First-principles data

1. Cs2K3AgAs2 in P63/mmc: r2SCAN+rVV10 magnetic moment per atom 0.00 μB per atom
2. CsLi3Zn2Se4 in I-4m2, #119: r²SCAN calculated electronic band gap 2.53 eV
3. Ti2F7 in I4/mmm: r2SCAN+U density 3.18 g/cm^3, energy relative to the most stable decomposition products 2 meV/atom, Fermi-level density of states 0.25 per eV per atom
4. CaAl2S4 in Pc: r2SCAN+rVV10 ΔE_f -1.57 eV/atom
5. SiOBr2 in I-4, #82: r²SCAN atomic volume 31.4 Å3/atom
6. V(OH)2 in P-3m1, #164: HSE06+D3 atomic volume 8.0 Å3/atom
7. NbMoAs in Pnma: GGA-PBE magnetic moment per atom 0.00 μB per atom
8. CoRh2Te4 in Fd-3m, #227: GGA-PBE magnetic moment per atom 0.10 μB per atom
9. Na2RuIrO6 in R-3, #148: r2SCAN+rVV10 magnetic moment per atom 0.00 μB per atom
10. Co4Be3As in Cmmm: r²SCAN atomic volume 9.3 Å3/atom
11. UCu2As2 in P-3m1: r²SCAN calculated electronic band gap 0.00 eV
12. AlPO4 in P63: r²SCAN magnetic moment per atom 0.00 μB per atom
13. double perovskite Ca2FeWO6: r2SCAN+U density 5.94 g/cm^3
14. PtI3Cl in Pc, #7: r2SCAN+rVV10 atomic volume 32.4 Å3/atom
15. NaLiSb2O4 in P-1: r²SCAN density 4.14 g/cm^3, energy relative to the most stable decomposition products 44 meV/atom, cohesive energy of the solid 4.04 eV/atom
16. Cr(NH2)2 in C2/c: r2SCAN+rVV10 magnetic moment per atom 0.00 μB per atom